Computed values

lone W ad-atom on Ir(111) by transition-state theory on RPBE with r2SCAN+rVV10's prefactor (remark: the same calculation in r2SCAN+rVV10 missed its lab check on barriers) => rate per path of hopping in the easiest direction (25 °C) 30 s⁻¹, rate per path of hopping in the easiest direction (100 °C) 4800 s⁻¹, rate per path of hopping in the easiest direction (250 °C) 1.6e+06 s⁻¹, rate per path of hopping in the easiest direction (400 °C) 4e+07 s⁻¹
a-SiOCN (11 at.% H, Si₄₀O₄₀N₁₈C₁₀H₁₄ supercell), reaction Si-N + HF → Si-F + H-N of one molecule with one Si-N bond, at one 1.73 Å bond picked for a low transition state, with the attacked Si bonded to 3 O and 1 N, and the leaving N to 1 H and 2 Si at angles of 116° and 116° to the bond, in the product by r2SCAN+rVV10 (remark: the glass is a bond-switching model) => Bader charge of the attacked Si 3.27 e, Bader charge of the leaving N -1.64 e, Bader charge of the molecule's F -0.86 e, Bader charge of the transferred H 0.44 e
gaseous RhMe3, name: trimethylrhodium by ωB97X-D3(BJ) => Hirshfeld charge on the Rh atom 0.37 e, Hirshfeld charge on each methyl ligand -0.12 e
CoSi in P2₁3, free-standing (100) nanofilm (thickness 0.66 nm), 12-atomic-layer slab, Co/Si termination on both sides, each cleaved 0.87 Å above the next Co/Si layer, in-plane current along the less conductive <100> direction at 300 K by PBEsol on rescaled r2SCAN geometries (remark: not checked against measurements; functionals differ widely on its moments) => ballistic conductance per width 3.41 G₀/nm, ballistic conductance per cross-sectional area 0.402 ×10¹⁵ S/m², ratio to the bulk's ballistic conductance per area 5.31, ratio to the bulk's conductivity (at the same constant relaxation time) 5.32, share of the ballistic conductance in the majority spin channel 55 %
tetragonal GeO₂, Co-on-Ge substitution (Co_{Ge}), most stable geometry for each charge state by r2SCAN (remark: not checked against measurements) => relaxation volume (charge 0) -1.9 Å³
interstitial H near the interface of amorphous Al2O3 on amorphous In3GaZn2O8, 0.5 Å into the amorphous In3GaZn2O8 from interface 1, bonded to 1 O at charge +1, bonded to 1 In + 1 Zn at charge -1 by HSE06 (remark: one site in one model; a metastable level; the glass itself may hold the carrier; this method missed its lab check; includes rebonding) => vertical level above valence band of amorphous In3GaZn2O8 (charge -1 to 0) 0.24 eV, relaxation energy after the vertical transition (charge -1 to 0) 1.20 eV, mass-weighted displacement ΔQ between the charge states (0/-1) 7.4 amu^½ Å
Ag at an Ta site in a-Ta₄N₅, unweighted average over sites by PBEsol on r2SCAN geometries (remark: not checked against measurements; a learned potential made the glass; some hops differ from the host atom's; sites were chosen for an easy hop of the host's atom) => binding energy to a neighbouring Ta vacancy (positive if they attract) -0.37 eV
gas-phase CO⁺ formation via e⁻ + Ni(C₂H₄)(CO) → Ni(C₂H₄) + CO⁺ + 2e⁻ by CCSD(T)//ωB97X-D3(BJ) (remark: not checked against measurements; some of this molecule's thresholds have a large triples correction) => thermochemical threshold energy at 0 K 16.07 eV
zinc-blende-type AlN alloyed with Sc at a cation fraction of 20.8%, relaxed lattice parameters and positions (zero stress), one Al₃₈Sc₁₀N₄₈ SQS, no configurational averaging by PBEsol => lattice constant a 4.474 Å
amorphous multicomponent oxide with In, Ga and Zn cations in a mole ratio of 5:1:3, In atom (bonded to 6 O at 2.11 to 2.35 Å) (the 3rd highest in coupling of 3 such), quenched structure 1, no defects by r2SCAN with semicore states (remark: such values missed their lab check, which had only other elements; a learned potential made the glass; the sign means little, as η is near 1) => quadrupole coupling C_Q of ¹¹⁵In -200 MHz
wurtzite GaN, vacancy–F complex (V_{Ga}–F_{N}), net magnetization 1 μB (q = 0), 0 μB (q = -1) by HSE06 => mass-weighted displacement ΔQ between the charge states (0/-1) 1.71 amu^½ Å, largest displacement of an atom between the charge states (0/-1) 0.11 Å
gas-phase oxygen transfer Ir(acac) + N2O → IrO(acac) + N2, acac: acetylacetonate by ωB97M-V//ωB97X-D3(BJ) (remark: this method missed its lab check on transition metals' reaction enthalpies; strong spin-orbit coupling is left out) => reaction enthalpy at 298 K -336.9 kJ/mol, Gibbs energy of reaction at 100 °C and 1 bar -341.3 kJ/mol, Gibbs energy of reaction at 200 °C and 1 bar -342.3 kJ/mol, Gibbs energy of reaction at 300 °C and 1 bar -343.3 kJ/mol, Gibbs energy of reaction at 400 °C and 1 bar -344.4 kJ/mol
diamond cubic Si in Fd-3m, Zn on Si's site next to interstitial F, charge 0, spin 1/2, about Cs symmetry, nucleus: Si with 4 Si at 2.35 to 2.36 Å, 5.77 Å from the atom with the most spin by r2SCAN on HSE06 geometries => net spin on the atom (in its Voronoi cell) 0.015 electrons
(111)-oriented polar orthorhombic HfO₂ (space group Pca2_1) between short-circuited nitrogen-terminated WN(0001) electrodes, 6 cation layers thick, NiAs-type WN strained to match the film, abrupt interfaces, single domain, polarization referenced to cubic fluorite by PBEsol on r2SCAN+rVV10 geometries (remark: the same calculation in HSE06 missed its lab check; the electrode is strained by up to 5.0%; an electrode reconstructed) => electron barrier (interface that the polarization points away from) 1.75 eV, electron barrier (interface that the polarization points toward) 2.56 eV, hole barrier (interface that the polarization points away from) 2.61 eV, hole barrier (interface that the polarization points toward) 1.79 eV
Ru in P6₃/mmc, kink in the densely packed steps, which alternate between type A and type B, on the (0001) facet, non-reconstructed (1̄ 3 2̄ 18) vicinal slab, 6.7 Å kink separation, 8.4 Å terrace width, mean value for step types A and B by RPBE on rescaled PBEsol geometries (remark: the same calculation in r2SCAN+rVV10 missed its lab check) => kink formation energy 265 meV, mean distance between thermal kinks (estimated at 25 °C for independent kinks) 4100 nm, mean distance between thermal kinks (estimated at 200 °C for independent kinks) 90 nm, mean distance between thermal kinks (estimated at 400 °C for independent kinks) 13 nm
beta-Si₃N₄, H–B complex (Hᵢ–B_{Si}), M_tot = 0 μ_B at q = 0, M_tot = 1 μ_B at q = -1, metastable state at q = -1 by HSE06 (remark: it has rearranged away from the named sites; one charge is never the lowest (negative U); such values missed their lab check) => relaxation energy (charge 0, from the geometry of charge -1) 1.46 eV
bare NiSi(010), in the setting Pnma, whose b is the shortest axis, Mo atom (bonded to 2 O and 2 Cl, and to 2 Si and 2 Ni of the surface) of intact adsorbed MoO2Cl2, coverage 0.89 per nm² by RPBE ΔSCF on r2SCAN+rVV10 geometries (remark: its lab check passed, but had no case like this; the thin slab distorts; the surface is metastable, as it has a lower form; its calibration, in a metal, may not carry over; less sure for a transition metal in a compound) => core-level Mo 3d5/2 binding energy (from the Fermi level, calibrated to one measured line) 228.72 eV
an extra Sn atom in hydrogenated amorphous silicon carbonitride (SiCN:H) with 39% H, charge 0, mean over cells by PBEsol on r2SCAN geometries (remark: not checked against measurements; the glass is a bond-switching model; a lower path may be missing; an electronic state is unsure) => barrier to migrate 10 Å from its lowest site 2.48 eV
Cu cluster (n = 4) deposited on α-cristobalite SiO₂(101) with 4.9 Q³ (single) silanols per nm², energetically best mounded or standing shape by r2SCAN+rVV10 => shortest Cu-Cu distance within the cluster 2.25 Å, shortest distance to a surface O atom 2.01 Å, net Bader charge on the cluster 0.06 e, net Hirshfeld spin moment on the cluster 0.0 μB, adhesion energy against the free cluster frozen in this shape (positive if bound) 2.03 eV
p-OSG (SiCOH) with 2 CH3 per 3 Si (cell composition Si₂₇C₁₈O₄₅H₅₄), reaction Si-O + HCl → Si-Cl + H-O of one molecule with one Si-O bond, in the final state of the reaction at Si in 4-fold O coordination, cleaving a typical 1.61 Å bond to O that linked 2 Si at an angle of 149° by r2SCAN+rVV10 (remark: the glass is a bond-switching model) => distance from the attacked Si to the leaving O 2.94 Å, distance from the attacked Si to the molecule's Cl 2.06 Å, distance from the molecule's Cl to the transferred H 2.62 Å, distance from the leaving O to the transferred H 0.97 Å
gaseous CrCl3, name: chromium trichloride by CCSD(T)//ωB97X-D3(BJ) (remark: not checked against measurements; a large triples correction) => vertical ionization energy 10.32 eV, adiabatic ionization energy 10.05 eV
wurtzite Al₀.₆₇Sc₀.₃₃N containing 8.33 at.% boron relative to total cations, (0001) film, equibiaxial strain 0%, one SQS realization, cell contents Al₂₈Sc₁₆B₄N₄₈ by r2SCAN+rVV10 (remark: not checked against measurements) => lattice constant a 3.245 Å, lattice constant c 4.920 Å
fluorinated α-Al₂O₃(0001) with 15.3×10¹⁴ F/cm², reaction Al(HCOO)2* + F* + HCOOH(g) → Al(HCOO)3* + HF(g) at a top Al atom (originally bonded to 3 O and 3 F), A = 1.37 nm² per surface cell by RPBE//r2SCAN+rVV10 (remark: not checked against measurements) => reaction energy of the ligand's uptake 0.60 eV
gaseous SnMe3(OCH2CF3), name: trimethyl(2,2,2-trifluoroethoxo)tin by r2SCAN-D4//ωB97X-D3(BJ) (remark: not checked against measurements) => vertical ionization energy 8.99 eV, adiabatic ionization energy 8.57 eV